Computed values

According to r2SCAN+rVV10, the reaction SiHCl3(g) + H* → SiHCl2* + HCl(g) (exchange with a surface group; the two bonds swap partners) at a surface Ge atom on H-covered Ge(001)-2×1 (2.56 nm² cell) (remark: not checked against measurements) has an adsorption energy before reaction (negative if bound) of -0.32 eV, an energy change on going from the separated reactants to the separated products of 0.44 eV, a reaction energy to the adsorbed product state, referenced to the separated reactants, before desorption of 0.23 eV and an energy of desorption of the gaseous product of 0.21 eV.
At the rev-vdW-DF2//r2SCAN+rVV10 level, the etch step (*N)SiF3 + H2O(g) → *NH + SiF3(OH)(g) (H2O breaking the last Si-N back bond; once the site has reacted with 2 HF) on amorphous Si3N4 slab bearing 4.3 NH2 and 4.3 NH per square nanometer of surface (at the Si that starts bonded to F at 1.57, F at 1.58, F at 1.59 and N at 1.68 Å, whose 1.68 Å bond breaks, 1.16 nm² cell) (remark: not checked against measurements; one patch of a glass that a learned potential made; one site of one small amorphous model; the reference surface relaxed to a lower form; the surface is metastable, as it has a lower form) shows a reactant adsorption energy (negative if bound) of -0.63 eV.
At the HSE06-D3(BJ)//r2SCAN+rVV10 level, the reaction Mg-O-H* + Sn(NMe2)4 → Mg-O-Sn(NMe2)3* + HNMe2 (next cycle's ligand exchange; following O-H* + MgCp2 → O-Mg(C5H5)* + CpH and then O-Mg(C5H5)* + H2O → O-Mg(OH)* + CpH; the grafted Mg is bonded to two O and one OH of the surface) on α-cristobalite SiO2(101) with a single-silanol surface concentration of 4.9 × 10¹⁴ cm⁻² (1.63 nm² cell) (remark: not checked against measurements; includes a rearrangement of the surface; the reference surface relaxed to a lower form; the starting fragment isn't quite the equation's) shows a reactant adsorption energy (negative if bound) of -2.03 eV.
According to HSE06-D3(BJ)//r2SCAN+rVV10 with a ωB97M-V cluster correction, the etch step (*Si)2(*SiH)Si• + CH2F2(g) → (*Si)2(*SiH)SiF + CH2F(g) (the dangling bond taking F from CH2F2) on H-terminated Si(100)-(2×1) (one H per dimer atom) (1.18 nm² cell) (remark: not checked against measurements) has a reactant adsorption energy (negative if bound) of -0.18 eV, a ΣE(isolated products) − ΣE(isolated reactants) of -0.62 eV, an E(adsorbed products) − E(separated reactants) of -0.81 eV and a desorption energy E_des of the volatile product of 0.20 eV.
According to r2SCAN+rVV10, the reaction O-AlMe(OiPr)* + H2O → O-Al(OH)(OiPr)* + CH4 (co-reactant's ligand exchange; following O-H* + AlMe2(OiPr) → O-AlMe(OiPr)* + CH4; the grafted Al is bonded to one O and one OH of the surface) on monoclinic HfO2(-111) with hydroxyl coverages of 2.3 OH/nm² (terminal) and 2.3 OH/nm² (bridging) (1.31 nm² cell) (remark: not checked against measurements) has an adsorption energy before reaction (negative if bound) of -1.41 eV, an energy change on going from the separated reactants to the separated products of -1.45 eV, a reaction energy to the adsorbed product state, referenced to the separated reactants, before desorption of -1.75 eV and an energy of desorption of the gaseous product of 0.31 eV.